Q: What does HSE06 give for the (100) surface of Sc2Al3Ge2 (C2/m) (14.4 Å film) (remark: doubtful: it includes the strain energy of another functional's geometry)?
A: The surface energy is 1.24 J m-2.